Task: estimate the PBEsol result for Sr2PtP (strontium platinum phosphide) (Amm2, #38) (remark: without LO-TO splitting).
Answer: highest optical phonon frequency at Γ 300 cm⁻¹

Task: estimate the HSE06 result for Ni2CuAl3 (Cmmm) (remark: without LO-TO splitting).
Answer: highest optical phonon frequency at Γ 337 cm⁻¹

Q: What does PBEsol give for HfZrO4 (hafnium zirconium oxide) (Pmn2_1, #31) (ε_[100] = +1.5%, uniaxial) (remark: without LO-TO splitting)?
A: The highest optical phonon frequency at Γ is 680 cm⁻¹.

Task: estimate the PET-OMat-S+D3(BJ) (machine-learned potential) result for LaScInN3 (lanthanum scandium indium nitride) (Imm2, #44) (remark: doubtful: it relaxed to a cell whose proportions differ from the given one's by over 8%; without LO-TO splitting).
Answer: highest optical phonon frequency at Γ 499 cm⁻¹

Task: estimate the PBEsol result for cubic CaHfF6 (remark: without LO-TO splitting).
Answer: highest optical phonon frequency at Γ 631 cm⁻¹

Task: estimate the PBEsol result for the Hf-Ni compound HfNi3 (Pm-3m, #221) (lattice parameters set to HfIr3 values) (remark: without LO-TO splitting).
Answer: highest optical phonon frequency at Γ 145 cm⁻¹

Task: estimate the PBEsol result for LaCoP (lanthanum cobalt phosphide) (I4_1md, #109) (+1.6% biaxial strain parallel to (001)) (remark: without LO-TO splitting).
Answer: highest optical phonon frequency at Γ 320 cm⁻¹

Task: estimate the PET-MAD-S 1.6 (machine-learned potential) result for BaZn3Si (I4mm) (remark: without LO-TO splitting).
Answer: highest optical phonon frequency at Γ 235 cm⁻¹